Calculations on the intermediate in the aqueous oxidation of the Si-Ge bond of SiH2(GeH3)-GeH3 (a cluster model of SiGe) by HO2⁻ (1 further explicit water, etchant at 1 mol/L, multistep oxidation; at this point: adduct) with B3LYP-D4/C-PCM yield a length of the Si–Ge bond to the leaving group of 2.411 Å, a new Si–O bond length of 1.865 Å and an entering group–reaction centre–leaving group bond angle of 86 deg.

With B3LYP-D4/C-PCM, we obtain for the Si-Ge acid-hydrolysis TS2 of the SiGe cluster model SiH2(OH)-GeH3 with H3O⁺ in water (3 further explicit waters, etchant at 1 mol/L, direct path with no adduct; at this point: 2 H transfers) a length of the Si–Ge bond to the leaving group of 4.085 Å and an imaginary frequency magnitude of 944 cm^-1.

Calculations on the first intermediate on the reaction path for Si–Ge cleavage by OH⁻(aq) in SiGe modeled as the SiF3-Ge(GeH3)3 cluster (3 further explicit waters, etchant at 1 mol/L, associative path; at this point: adduct) with B3LYP-D4/C-PCM yield a length of the Si–Ge bond to the leaving group of 2.401 Å, a new Si–O bond length of 1.672 Å and an entering group–reaction centre–leaving group bond angle of 121 deg.

With B3LYP-D4/C-PCM, we obtain for the third intermediate in the aqueous cleavage of the Si-Ge bond of Si(OH)3-Ge(GeH3)3 (a cluster model of SiGe) by water (3 further explicit waters, in pure water, associative path; at this point: with the bond broken and a new group on the center) a length of the Si–Ge bond to the leaving group of 4.192 Å.

With B3LYP-D4/C-PCM, we obtain for the SiH2(GeH3)-GeH3 cluster model of SiGe in the second intermediate state of silicon–germanium bond scission by HF2⁻ in water (no further explicit waters, etchant at 1 mol/L, associative path; at this point: with the bond broken and a new group on the center) a length of the Si–Ge bond to the leaving group of 3.812 Å, a new Si–F bond length of 1.660 Å and an entering group–reaction centre–leaving group bond angle of 172 deg.